r2SCAN gives a (001) slab of zavaritskite (BiOF) an ionization energy of 6.98 eV.